Sn substituting for Ge in Sc2Ge (P4/nmm) (1 in 8) was studied in WC, where its near-Fermi-level density of states (DOS, window half-width ≈ 0.4 eV) equals 0.944 states/eV per atom.

the niobium selenide Nb3Se4 (P6_3/m) was studied in HSE06, where its near-Fermi-level density of states (DOS, window half-width ≈ 0.4 eV) equals 0.305 states/eV per atom.